DFT results

According to HSE06 on r2SCAN geometries, an O atom (bonded to 4 Zn; to 5 Zn without the defect; 2.85 Å from the defect) at an O vacancy with one H 2.6 Å away (charge -1; as H on metal; the missing O was bonded to 1 Ga and 2 Zn; the metals nearest to the vacant site are Zn at 1.4 Å, Zn at 1.5 Å, Zn at 1.8 Å, Ga at 2.5 Å and Zn at 2.9 Å) in Ga-Zn-O in the amorphous phase (Ga:Zn at. ratio 1:5) (remark: such values missed their lab check; a learned potential made the glass; it may ionize in a larger cell; metals trap two of the electrons, and in HSE06 such forms are almost never as stable as charge +1; the sign means little, as η is near 1) has a quadrupole coupling C_Q of ¹⁷O of 2.28 MHz. According to HSE06, a N-site vacancy paired with B-site Si in B1 N1 (F$\bar{4}$3m) (charge +1, spin 1/2, about Cs symmetry, nucleus: N with 3 B at 1.55 to 1.58 Å and 1 Si at 1.81 Å, 2.97 Å from the atom with the most spin, mean of 2 alike) has a principal ¹⁴N hyperfine value (smallest in size) of 8.39 MHz, a principal ¹⁴N hyperfine value (middle in size) of 8.57 MHz, a principal ¹⁴N hyperfine value (largest in size) of 12.7 MHz and a core-polarization part of the isotropic ¹⁴N hyperfine coupling of -1.08 MHz. According to DD-r2SCAN, N on O's site next to a vacancy of O in beta-Ga2O3 (C2/m) (on the O site with 4 Ga neighbours at a mean 2.01 Å and the O site with 3 Ga neighbours at a mean 1.87 Å, net spin 1 μB at charge +2 and 0 μB at charge +1, in a metastable form at charge +1) (remark: the host also self-traps holes; such values missed their lab check) has an emission width at 0 K (hole capture at charge +1) of 0.56 eV. According to r2SCAN+rVV10//rev-vdW-DF2, the reaction Mo(CH2CHCH2)Cp(CO)2* → Mo(cyclo[CCHCHCHCH])(CH2CHCH2)(CO)2* + H* on Mo(321) precovered with 10.8 O per nm² (1.67 nm² cell) (remark: the same calculation in rev-vdW-DF2 missed its lab check on clean surfaces' barriers; an adsorbed state may be short-lived; it may split as it lands; the barrier may be far too high, as the path may not begin at the reactant's lowest pose) has an activation barrier from the adsorbed reactant of 0.84 eV. According to PBEsol, the band of the Si-Cl stretch of Cl bonded to Si (one mode per cell) at the reacting site after the step O-H* + SiMe3Cl → O-SiMe2Cl* + CH4 on α-cristobalite SiO$_{2}$(101) with a single-silanol density of 4.9 nm⁻² (1.6 nm² cell) (remark: such values missed their lab check in r2SCAN+rVV10; the product may have lower forms; less sure, as it couples to atoms that were held) has a harmonic wavenumber of 441 cm-1. At the DD-PBE0 level, the N-for-O substitution in amorphous In-Ga oxide with 1 In to every 5 Ga (remark: a learned potential made the glass; not checked against measurements, and a related check on crystals missed; a single hole may be bound too weakly) shows a standard deviation over sites of the transition level (+1/0) of 0.45 eV, a standard deviation over sites of the transition level (0/-1) of 0.45 eV, a standard deviation over sites of the transition level above valence band (+1/0) of 0.42 eV and a standard deviation over sites of the transition level above valence band (0/-1) of 0.42 eV. According to LAK with a full core hole on r2SCAN geometries, an O atom (neighbours In at 2.06 Å (which has 5 O), In at 2.15 Å (5 O), In at 2.20 Å (5 O), In at 2.33 Å (6 O)) in glassy In$_{2}$O$_{3}$ (defect-free, quenched sample 6, 1 eV broadening, energy scale calibrated to ZnO's measured peak) (remark: not checked against measurements; a learned potential made the glass) has a peak cross-section of the O K-edge absorption (1st of 2 peaks) of 1.15 Mb and a peak cross-section of the O K-edge absorption (2nd of 2 peaks) of 0.68 Mb. At the DD-PBE0 on HSE06 geometries level, interstitial Mo in wurtzite GaN (P63mc) (charge +1, spin 1/2, about C3v symmetry, nucleus: Mo with 6 N at 2.25 to 2.36 Å and 6 Ga at 2.30 to 2.69 Å, part of the defect and with the most spin) (remark: not checked against measurements) shows a quadrupole coupling eQVzz/h of ⁹⁵Mo of -4.18 MHz. According to r2SCAN on HSE06 geometries, Ge-site Tc in rutile GeO$_{2}$ (P4$_{2}$/mnm) (charge +2, spin 1/2, about D2h symmetry, nucleus: Tc with 6 O at 1.88 Å, part of the defect and with the most spin) (remark: not checked against measurements; the sign means little, as η is near 1) has a quadrupole coupling eQVzz/h of ⁹⁹Tc of -34.2 MHz. According to ωB97M-V/C-PCM//B3LYP-D4, Ga–N bond cleavage in GaF$_{2}$(H$_{2}$O)-NHGa(OH)$_{2}$(H$_{2}$O) (a cluster model of GaN) by HF$_{2}$⁻ in aqueous solution (3 further explicit waters, etchant at 1 mol/L, a path on which the metal first binds the new group) (remark: this method missed its lab check; includes the metal's uptake of water; the metal may hold too few waters; forms with a further bridge, which can be much lower, were left out) has a Gibbs energy of the reactant complex relative to the separated reactants (25 °C) of -5.8 kJ/mol, a Gibbs energy of the first transition state relative to the separated reactants (Ga-F forms, 25 °C) of 22.9 kJ/mol, a Gibbs energy of the first intermediate relative to the separated reactants (with the bond whole and a new group other than water on the metal, 25 °C) of -36.0 kJ/mol, a Gibbs energy of the second transition state relative to the separated reactants (Ga-F forms, 25 °C) of 5.8 kJ/mol, a Gibbs energy of the second intermediate relative to the separated reactants (with the bond whole and a new group other than water on the metal, 25 °C) of -43.2 kJ/mol and a Gibbs energy of the product complex relative to the separated reactants (25 °C) of -43.9 kJ/mol. According to HSE06 on r2SCAN geometries, an O vacancy with one H 3.6 Å away (charge 0; as H on metal; the missing O was bonded to 3 In; the metals nearest to the vacant site are In at 2.0 Å, In at 2.0 Å, In at 2.7 Å, In at 3.4 Å and In at 3.5 Å) in amorphous In-Zn oxide (In:Zn = 2:1) (remark: not checked against measurements; a learned potential made the glass; it may ionize in a larger cell; this form is never the stable one in HSE06) has a standard deviation of the whole ESR pattern from In, Ga and H hyperfine splittings of 278.6 mT, a standard deviation of the whole ESR pattern from In, Ga and H hyperfine splittings (without the nucleus that adds most) of 77.8 mT and a participation ratio of the spin (as a share of a cell of about 170 atoms) of 0.046. At the r2SCAN on r2SCAN+rVV10 geometries level, a surface Cl atom (bonded to C of the adsorbate; 2.0 Å above the adsorbate-free surface's top heavy atom) beside reacted C2H2 (turned into C2H2Cl (with Cl from the slab, on Si)) on dimerized Si(100) (2×1) with a monolayer of Cl, one on each dimer atom (coverage 0.85 per nm²) (remark: other products may be lower) shows a Bader charge of Cl (ground state) of -0.22 e and a Bader charge of Cl (with the core hole, counting its charge) of 0.27 e.